First-principles data

Q: What does HSE give for Ag2 Ca4 Ga1 In1 (R3̄m) (remark: doubtful: it includes the strain energy of another functional's geometry)?
A: The formation energy per atom is -0.35 eV/atom.

Q: What does HSE06+D3 give for a sheet of Cl1 I2 Sc1 (C2/m) (2 layers)?
A: The ionization potential is 7.04 eV.

Q: What does HSE give for Ag substituting for Sn (10-fold site) in Pt2Sn3 (P63/mmc) (16.7% Ag)?
A: The N(E) within ~0.4 eV of EF is 0.276 states/eV per atom.

Q: What does PBEsol+DMFT give for Fe incorporated on the Mn sublattice in Ca2 Mn1 O6 Sb1 (P2₁/m) (1 in 4) (remark: not the ground state)?
A: The long-time d-shell moment in the paramagnet (maximum over sites) is 4.698 Bohr magnetons and the maximum instantaneous local moment of a d shell is 4.729 Bohr magnetons.

Q: What does MACE-MPA-0 (machine-learned potential) give for TiPt3Si6 (P3m1) (remark: without LO-TO splitting)?
A: The ω_max(Γ) is 338 cm⁻¹.

Q: What does HSE give for the (101) Sn3 Y5 surface (I4/mcm) (13.5 Å film)?
A: The N(E) within ~0.2 eV of EF is 0.729 states/eV per atom.

Q: What does GGA-PBEsol give for Ca incorporated on the Mg sublattice (next to 2 Cu, 2 La and 8 Mg) in Cu1 La1 Mg4 (P6̄2m) (1 in 24)?
A: The N(E) within ~0.4 eV of EF is 0.653 states/eV per atom.

Task: estimate the MACE-MPA-0 (machine-learned potential) result for In substituting for Ta in L12 TaRh3 (Pm-3m) (1 in 8).
Answer: substitutional energy 1.68 eV

Q: What does r²SCAN give for the (100) Au6 Ni1 Pd1 surface (I4/mmm) (10.1 Å film) (remark: doubtful)?
A: The N(E) within ~0.2 eV of EF is 0.599 states/eV per atom.

Task: estimate the HSE result for a (101) film of RbIF (about 8 Å thick (on the ordered crystal's own axes)).
Answer: computed band-gap energy 2.65 eV

Q: What does r²SCAN give for Fe incorporated on the Mn sublattice in F7 K2 Mn2 Rb1 (I4/mmm) (1 in 4) (remark: not the ground state)?
A: The net spin magnetisation per cell is 19 Bohr magnetons and the maximum atom-resolved spin moment is 4.402 Bohr magnetons.

Task: estimate the r²SCAN result for neutral H in an interstitial position in I4 Rb1 Tl3 (Cmmm) (32-atom cell).
Answer: net spin magnetisation per cell 1 Bohr magnetons and maximum atom-resolved spin moment 0.273 Bohr magnetons

Q: What does r²SCAN give for the (101̄0) Ca2 Hf1 Ir3 surface (P6₃/mmc) (9.8 Å film)?
A: The computed band-gap energy is 0.00 eV.

Task: estimate the MS0 result for ordered Sn₀.₃₇₅Si₀.₆₂₅ (P4̄m2).
Answer: computed largest energy gap near the Fermi level 0.663 eV and computed E_LUMO − E_HOMO 0.663 eV

Q: What does r²SCAN give for a neutral Ca-site vacancy in Ca3 In1 Na3 P4 (P6₃mc) (44-atom cell)?
A: The mean outward displacement of first-shell atoms from the defect site is 0.143 Å and the largest atomic shift in the host crystal is 0.321 Å.

Task: estimate the GGA-PBEsol result for Mo1 Nb1 (P4/nmm).
Answer: B0 231 GPa

Task: estimate the DFT-LDA result for the (010) Hg1 Mg2 Se3 surface (Cc) (19.1 Å film).
Answer: CBM depth below vacuum 4.76 eV

Task: estimate the r²SCAN result for Sn incorporated on the Ga sublattice (site 1 of 4) in Ga4 In4 S1 Se7 (Cm) (1 in 8) (remark: doubtful: it includes the strain energy of another functional's geometry).
Answer: substitutional energy 1.51 eV

Task: estimate the HISS result for a sheet of W2S3Te (P2/m) (2 layers).
Answer: CBM depth below vacuum 4.37 eV

Q: What does r²SCAN+SOC give for a neutral N vacancy (site 2 of 4) in W2N3 (Cm) (30-atom cell, W-rich) (remark: doubtful: it includes the strain energy of another functional's geometry)?
A: The formation energy is 1.81 eV.

Task: estimate the PET-OMat-S (machine-learned potential) result for Co substituting for Ni (8-fold site) in Hf2IrNi3Si4 (P-4m2) (1 in 12).
Answer: substitutional energy -0.10 eV

Q: What does HSE give for CuAg3Sb4S8 (Pm)?
A: The computed band-gap energy is 1.76 eV.

Task: estimate the HSEsol result for a (010) film of Ag2 F4 Pd1 (about 9 Å thick (on the ordered crystal's own axes), with Br for the outermost F).
Answer: computed band-gap energy 2.64 eV

Q: What does DFT-LDA give for Al1 Ga1 O1 Sc6 (F4̄3m)?
A: The N(E) within ~0.4 eV of EF is 0.931 states/eV per atom, the GH is 50.92 GPa, the E_VRH is 128.1 GPa, the Γ-point frequency of the computational cell's topmost phonon branch is 493.8 cm⁻¹, the Hill-averaged Poisson ratio is 0.258 and the speed of sound (longitudinal, polycrystalline) is 6.247 km s⁻¹.